InGaZnO4 (IGZO) (P2/m, #10), Pt substitutional on Ga, ordered cations, spin moment of 0 μB in the +1 charge state and 1 μB in the 0 charge state by r2SCAN meta-GGA (remark: a lower electronic state was found; such barriers missed their lab check, and real ones can be far lower) → classical barrier for electron capture at charge state +1 (configuration-coordinate diagram) 0.03 eV, Marcus barrier for electron capture in charge state +1 0.04 eV, classical hole capture barrier at charge 0 from the configuration coordinate diagram 0.04 eV, Marcus barrier for hole capture in charge state 0 0.04 eV
Si (silicon), Zn on a lattice site, total magnetic moment 2 μB for q = 0 and 1 μB for q = -1 by r2SCAN meta-GGA (remark: the spin is unsure; the carrier changes its orbital on the way; from an extrapolated curve; such barriers missed their lab check, and real ones can be far lower) → classical barrier for electron capture at charge state 0 (configuration-coordinate diagram) 1.49 eV, classical hole capture barrier at charge -1 from the configuration coordinate diagram 0.24 eV
wurtzite ZnO (P63mc), Pd on Zn's site, net spin 2 μB at charge +2 and 3 μB at charge +1 by DD-r²SCAN (remark: a lower electronic state was found; one vibration describes it poorly; such barriers missed their lab check, and real ones can be far lower) → classical barrier for electron capture at charge state +2 (configuration-coordinate diagram) 0.75 eV, classical hole capture barrier at charge +1 from the configuration coordinate diagram 0.57 eV
monoclinic hafnium oxide, Bi substitutional on Hf, total magnetic moment 1 μB for q = 0 and 0 μB for q = -1 by HISS (remark: one charge is never the lowest (negative U); such barriers missed their lab check, and real ones can be far lower) → classical barrier for electron capture at charge state 0 (configuration-coordinate diagram) 2.00 eV, Marcus barrier for electron capture in charge state 0 2.30 eV
AlN (aluminum nitride), interstitial C atom, total magnetic moment 1 μB for q = +1 and 2 μB for q = 0 by HISS (remark: the spin is unsure; such barriers missed their lab check, and real ones can be far lower) → classical barrier for electron capture at charge state +1 (configuration-coordinate diagram) 2.21 eV, Marcus barrier for electron capture in charge state +1 1.09 eV, classical hole capture barrier at charge 0 from the configuration coordinate diagram 1.04 eV, Marcus barrier for hole capture in charge state 0 0.99 eV
4H-silicon carbide (P63mc, #186), interstitial Rh atom, spin magnetic moments of 2 and 1 μB in charge states +1 and 0, respectively, metastable in charge state +1 by HSE06 hybrid DFT (remark: the carrier changes its orbital on the way; from an extrapolated curve; such barriers missed their lab check, and real ones can be far lower) → classical hole capture barrier at charge 0 from the configuration coordinate diagram 0.13 eV
rutile titanium dioxide (P42/mnm, #136), Ag substitutional on Ti, total magnetic moment 1 μB for q = -2 and 0 μB for q = -3 by DD-r²SCAN (remark: depends on the cell's size; the host also self-traps holes; from an extrapolated curve; such barriers missed their lab check, and real ones can be far lower) → classical hole capture barrier at charge -3 from the configuration coordinate diagram 0.54 eV
GaN (gallium nitride), Co substitutional on Ga, total magnetic moment 5 μB for q = +1 and 4 μB for q = 0 by HISS (remark: such barriers missed their lab check, and real ones can be far lower) → classical hole capture barrier at charge 0 from the configuration coordinate diagram 0.09 eV, Marcus barrier for hole capture in charge state 0 0.09 eV
GaAs (gallium arsenide), vanadium substitutional on Ga, total magnetic moment 2 μB for q = 0 and 3 μB for q = -1 by DD-r²SCAN (remark: from an extrapolated curve; such barriers missed their lab check, and real ones can be far lower) → classical hole capture barrier at charge -1 from the configuration coordinate diagram 1.74 eV
m-zirconia, Te substitutional on O, 3-fold Zr-coordinated O site, mean distance 2.09 Å, total magnetic moment 0 μB for q = +2 and 1 μB for q = +1, metastable configuration for q = +1 by DD-r²SCAN (remark: it has rearranged away from the named sites; one charge is never the lowest (negative U); from an extrapolated curve; such barriers missed their lab check, and real ones can be far lower) → classical barrier for electron capture at charge state +2 (configuration-coordinate diagram) 0.13 eV
β-silicon nitride, Ga substitutional on Si, total magnetic moment 1 μB for q = 0 and 0 μB for q = -1 by DD-r²SCAN (remark: from an extrapolated curve; such barriers missed their lab check, and real ones can be far lower) → classical hole capture barrier at charge -1 from the configuration coordinate diagram 0.05 eV, Marcus barrier for hole capture in charge state -1 0.02 eV
α-quartz SiO2 (P3221), Hg on Si's site, net spin 1 μB at charge +1 and 0 μB at charge 0 by r2SCAN meta-GGA (remark: it has rearranged away from the named sites; the same atoms are lower as another defect; from an extrapolated curve; such barriers missed their lab check, and real ones can be far lower) → classical hole capture barrier at charge 0 from the configuration coordinate diagram 0.07 eV, Marcus barrier for hole capture in charge state 0 0.08 eV